DFT results

| Compound | Symmetry | Case | Functional | Remark | Result | expt. |
|---|---|---|---|---|---|---|
| In2O5P | P-1 | - | HSE | - | computed band gap 3.44 eV | - |
| Cd3Au2K | P6/mmm | - | r²SCAN | - | volume 24.7 Å³ per atom | - |
| CuHf5Sb3 | P6_3/mcm | - | r²SCAN | - | shear modulus 73 GPa; Young's modulus 185 GPa | - |
| (010) GaTa surface | Cmcm | - | r²SCAN | - | work function 4.77 eV | - |
| NbMg2N3 | C2/c | - | r²SCAN | - | bulk modulus 155 GPa | - |
| ZnNd2BaO5 | I4/mcm | - | HSE06 with spin-orbit coupling where it matters, at 300 K | without spin-orbit coupling | density-of-states mass of the electrons in HSE06 0.82 mₑ | - |
| wurtzite-stannite copper cadmium germanium sulfide | Pmn2_1 | neutral Cu vacancy defect | r²SCAN | - | change of the net moment by a vacancy 0.00 μB | - |
| Mn2TeO6 | P4_2/mnm | - | r2SCAN+U | - | formation energy -1.66 eV per atom | - |
| Rb2ZnSnTe4 | I-42m | - | HSE | - | computed least direct gap 1.91 eV; computed band gap with spin-orbit coupling 1.33 eV; density 4.93 g/cm³; energy above competing phases 5 meV/atom | - |
| DyNi5P2 | Immm | - | r²SCAN | 4f levels left out | computed band gap 0.00 eV | - |
| InYTe3 | Cmc2_1 | - | G0W0 with spin-orbit coupling | - | computed band gap 1.50 eV | - |
| ReTa | Cmmm | - | r²SCAN | - | volume 16.1 Å³ per atom | - |
| VMnO4 | Cmcm | - | r²SCAN | - | density 3.97 g/cm³; energy above competing phases 26 meV/atom; cohesive energy 5.54 eV/atom | - |
| Ti7ReC16O48 | P-1 | - | r²SCAN | - | computed band gap 0.65 eV | - |
| (110) In7Ag16B8AsS32 surface | I-4 | - | r²SCAN | - | surface energy 0.29 J/m² | - |
| FeMnCaGe2 | I-4m2 | - | r²SCAN | - | shear modulus 46 GPa; Young's modulus 116 GPa | - |
| Y2MgBe2Si2O10 | P21/c | - | r²SCAN | - | formation energy -3.35 eV per atom | - |
| V4O7 | P-1 | - | r²SCAN | - | density 4.76 g/cm³; energy above competing phases -4 meV/atom; cohesive energy 6.18 eV/atom; states at Fermi level 0.34 per eV per atom | cohesive energy 6.0567 eV per atom (triclinic, 0 K) |
| TaSb7F40 | P-1 | - | HSE | - | computed band gap 5.94 eV | - |
| CsAlTe3 | P21/c | (010) surface | r2SCAN+rVV10 | - | surface energy 0.18 J/m² | - |
| CdCN2 (cadmium carbodiimide) | R-3m | (01-12) face | r2SCAN+rVV10 | - | semilocal electron affinity 2.49 eV; semilocal ionisation energy 5.26 eV | - |
| In8Zn8SbP7S8 | P1 | gap: HSE06, wavelength: 589, thickness: 500 | r2SCAN with independent particles and HSE06's gap | - | spread of the onset of absorption between polarisations 0.51 eV; absorption coefficient at 589 nm 2.31 per μm; limiting solar efficiency of a film 500 nm thick 25.4 %; electronic permittivity by independent particles 7.18 | - |
| (001) Pd4LaCa3 surface | P4/mmm | slab: large | RPBE | - | adsorption energy of S by RPBE -3.00 eV | - |
| (101) GaIn3Bi2S9 surface | P2_1/m | - | r2SCAN+rVV10 | - | ionization potential 5.34 eV | - |